Simulation summary

compound	system	functional	remark	result
H2O2 adsorbed on OH-terminated amorphous SiO2 (4.1 OH nm⁻²)	intact molecule, surface coverage 0.69 nm^-2	r²SCAN+rVV10	one small patch, and a learned potential made the glass; the surface is metastable, as it has a lower form	net Bader charge of the adsorbate 0.01 e; adsorbate-induced shift of the vacuum level 0.21 eV
CCHC(C)CHCCHC adsorbate on Ru(10-11)	-	rev-vdW-DF2	-	net Bader charge of the adsorbate -1.93 e; work-function difference between the surface with and without the adsorbate, one adsorbate per 0.93 nm² -0.61 eV; upper end of the adsorbate's harmonic vibrational spectrum 3032 1/cm
Ta(CH3)3Cl* on Si-terminated TaSi2(10-12)	-	rev-vdW-DF2	some starts fell apart, so it may be short-lived	net Bader charge of the adsorbate -0.39 e; work-function difference between the surface with and without the adsorbate, one adsorbate per 1.53 nm² -0.12 eV; upper end of the adsorbate's harmonic vibrational spectrum 3017 1/cm
SiH3 adsorbed on Mo(110) with a precoverage of 2.7 N(CH3)2 nm⁻²	1.12 nm² of surface per periodic cell	rev-vdW-DF2	-	net Bader charge of the adsorbate -0.68 e; work function change upon adsorption, ΔΦ 0.03 eV; upper end of the adsorbate's harmonic vibrational spectrum 2106 1/cm
cyclo-CH2CH2CH2CH2CH/CoSi(100) (Co/Si termination)	-	rev-vdW-DF2	-	net Bader charge of the adsorbate -0.56 e; work-function difference between the surface with and without the adsorbate, one adsorbate per 1.17 nm² -0.51 eV; upper end of the adsorbate's harmonic vibrational spectrum 2994 1/cm
Ir(Me-amd) adsorbed on Ir(111)	Me-amd: N,N'-dimethylacetamidinate	rev-vdW-DF2	-	net Bader charge of the adsorbate 0.28 e; work-function difference between the surface with and without the adsorbate, one adsorbate per 1.03 nm² -1.71 eV; upper end of the adsorbate's harmonic vibrational spectrum 3053 1/cm
methyl alcohol adsorbed on an uncovered palladium (111) surface	intact molecule, surface coverage 0.95 nm^-2	r²SCAN+rVV10	-	net Bader charge of the adsorbate 0.05 e; adsorption-induced work function change -0.68 eV
Cl atom adsorbed on the clean Cu(111) surface	coverage of 1.14 nm⁻²	r²SCAN+rVV10	-	net Bader charge of the adsorbate -0.55 e; adsorption-induced work function change 0.06 eV; absolute value of the Hirshfeld magnetic moment on the adsorbate 0.00 μ_B